Computed values

CuZrHf4 [P4/mmm] was studied in r2SCAN, where its elastic stiffness C11 equals 188 GPa, its elastic stiffness C12 equals 57.2 GPa, its elastic stiffness C13 equals 87.4 GPa, its elastic stiffness C33 equals 140 GPa, its elastic stiffness C44 equals 61.7 GPa and its elastic stiffness C66 equals 37.1 GPa.
Within r2SCAN, SnRh2As [P21/m] is found to have a modulus of elasticity in shear of 71.1 GPa, a Young's modulus of 185 GPa, a Poisson's ratio of 0.30, a mass per unit volume of 9.71 g/cm3, a K of 153 GPa and a universal anisotropy of 0.48.
Within r2SCAN, Zn3B7O13Cl [F-43c] is found to have an average net Bader charge per Zn atom of 1.42 e, an average net Bader charge per B atom of 2.43 e, an average net Bader charge per O atom of -1.58 e and an average net Bader charge per Cl atom of -0.75 e.
PtMn3S8 [R-3m] was studied in r²SCAN+rVV10, where its absolute value of the spin moment μS at the Mn site (SOC included) equals 2.97 μB.